Calculated properties

KY2AgTe4 (Cmcm), neutral Te vacancy / r2SCAN+rVV10 / total magnetic moment change ΔM upon vacancy formation: 0.00 Bohr magnetons
Li8MgNi (P4mm) / r2SCAN meta-GGA / bulk modulus: 17 GPa
In3AsSe3 (Pm) / HSE06 hybrid DFT / calculated direct band gap: 1.07 eV
Li2TeS3 (P2_1/c), (10-1) face / r2SCAN meta-GGA / surface energy γ: 0.24 J m⁻²